DFT results

PBE predicts that NiAs-type MoN ((11-20) in-plane biaxial strain of +0.8%) has a density of states within about 0.2 eV of the Fermi level of 0.474 states/eV per atom and a mean Fermi velocity of 6.909 10⁵ m/s.
revTPSS predicts that CsCl-type GaRu has a density of states within about 0.2 eV of the Fermi level of 0.859 states/eV per atom, a mean Fermi velocity of 4.957 10⁵ m/s, a Drude plasma energy (mean over directions) of 7.538 eV and a resistivity times mean free path, ρλ (mean over directions) of 5.721 10⁻¹⁶ Ω m².
PBEsol predicts that cubic AgMo3 [Pm-3m] (at the lattice parameters of Mo3Ni) has a density of states within about 0.2 eV of the Fermi level of 0.543 states/eV per atom, a mean Fermi velocity of 6.991 10⁵ m/s, a Drude plasma energy (mean over directions) of 7.485 eV and a resistivity times mean free path, ρλ (mean over directions) of 6.771 10⁻¹⁶ Ω m².
LDA predicts that trigonal Ge2Au2Te5 [P-3m1] has a density of states within about 0.2 eV of the Fermi level of 0.386 states/eV per atom.
r2SCAN gives monoclinic Ni2Zr2GeSi3 [Pm] a density of states within about 0.2 eV of the Fermi level of 0.531 states/eV per atom.
rev-vdW-DF2 gives hexagonal VMnTe4 [P-6m2] a density of states within about 0.2 eV of the Fermi level of 0.664 states/eV per atom, a spin polarisation near the Fermi level of -47.61 % and a largest spin moment on one atom of 2.611 μB.
r2SCAN predicts that tetragonal NiPtGe [I-4m2] ((001) in-plane biaxial strain of -2.25%) has a density of states within about 0.2 eV of the Fermi level of 0.355 states/eV per atom and a mean Fermi velocity of 8.214 10⁵ m/s.
PBE gives hexagonal Ni2Ge [P6_3/mmc] (at p = 15 GPa) a density of states within about 0.2 eV of the Fermi level of 0.574 states/eV per atom.
PBE+D3(BJ) predicts that tetragonal CuSnO2 [P4/nmm] has a density of states within about 0.2 eV of the Fermi level of 0.395 states/eV per atom.
optB88-vdW predicts that orthorhombic ordered W0.75Mo0.25C [Imm2] has a density of states within about 0.2 eV of the Fermi level of 0.158 states/eV per atom.
r2SCAN predicts that Pd [Fm-3m] has a density of states within about 0.2 eV of the Fermi level of 2.134 states/eV per atom and a mean Fermi velocity of 2.836 10⁵ m/s.
rev-vdW-DF2 gives hexagonal NbFeSe4 [P-6m2] ((0001) in-plane biaxial strain of +2.4%) a density of states within about 0.2 eV of the Fermi level of 0.759 states/eV per atom, a spin polarisation near the Fermi level of -19.93 %, a largest spin moment on one atom of 1.710 μB, an energy relative to the unstrained cell of 11.51 meV/atom and a mean in-plane stress, positive in tension of 3.726 GPa.
PBEsol predicts that tetragonal CrTi4N5 [I4/m] has a density of states within about 0.2 eV of the Fermi level of 0.449 states/eV per atom, a spin polarisation near the Fermi level of 5.83 % and a largest spin moment on one atom of 1.754 μB.
PBEsol predicts that HgCdSb [F-43m] (on the lattice of AgCdSb) has a density of states within about 0.2 eV of the Fermi level of 0.471 states/eV per atom and a mean Fermi velocity of 9.534 10⁵ m/s.
PBE+D3(BJ) gives orthorhombic AlB3As4 [Imm2] (at p = 2 GPa) (remark: doubtful) a density of states within about 0.2 eV of the Fermi level of 0.117 states/eV per atom.
vdW-DF-C09 gives rhombohedral TiCdSnTe4 [R3m] a density of states within about 0.2 eV of the Fermi level of 0.503 states/eV per atom, a spin polarisation near the Fermi level of 59.45 % and a largest spin moment on one atom of 0.421 μB.
PBE+D3 gives β-PbLi [Pm-3m] a density of states within about 0.2 eV of the Fermi level of 0.340 states/eV per atom, a mean Fermi velocity of 14.17 10⁵ m/s, a shear modulus (Hill average) of 15.18 GPa, a Young's modulus (Hill average) of 40.04 GPa, an elastic constant C11 of 53.69 GPa and an elastic constant C12 of 28.45 GPa.
WC gives WC-type MoP a density of states within about 0.2 eV of the Fermi level of 0.404 states/eV per atom and a mean Fermi velocity of 6.037 10⁵ m/s.
PBE gives tetragonal NbBiSr2O6 [P4/mmm] a density of states within about 0.2 eV of the Fermi level of 0.127 states/eV per atom.
WC predicts that hexagonal ordered W0.5Mo0.5Co3 [P-6m2] has a density of states within about 0.2 eV of the Fermi level of 0.890 states/eV per atom, a spin polarisation near the Fermi level of -1.78 % and a largest spin moment on one atom of 0.249 μB.
PBE predicts that WMoN2 [P-3m1] has a density of states within about 0.2 eV of the Fermi level of 0.450 states/eV per atom and a mean Fermi velocity of 7.243 10⁵ m/s.
r2SCAN+rVV10 predicts that TiSe [P63/mmc] (+2.4% biaxial strain in the (0001) plane, other dimensions held) has a density of states within about 0.2 eV of the Fermi level of 0.734 states/eV per atom, an energy relative to the unstrained cell of 14.28 meV/atom and a mean in-plane stress, positive in tension of 5.300 GPa.
LDA gives rhombohedral MoNaO3 [R-3c] ((0001) in-plane biaxial strain of +1%) a density of states within about 0.2 eV of the Fermi level of 0.214 states/eV per atom, an energy relative to the unstrained cell of 1.797 meV/atom and a mean in-plane stress, positive in tension of 2.542 GPa.
PBE gives orthorhombic Hf4CP3 [Pmmm] a density of states within about 0.2 eV of the Fermi level of 0.372 states/eV per atom.